{"compound": "diamond cubic Si", "space_group": "Fd-3m", "system": "Bi on Si's site next to Te on Si's site, net spin 0 μB at charge +1 and 1 μB at charge 0", "method": "DD-r2SCAN", "remark": "it has rearranged away from the named sites", "donor level (+/0) above Ev [eV]": 0.99, "donor level (+/0) below Ec [eV]": 0.16}
{"compound": "zinc-blende GaAs", "space_group": "F-43m", "system": "interstitial Fe, net spin 4 μB at charge +2 and 3 μB at charge +1, in a metastable form at charge +1", "method": "HSE06", "double donor level (2+/+) above Ev [eV]": 0.35, "double donor level (2+/+) below Ec [eV]": 1.01}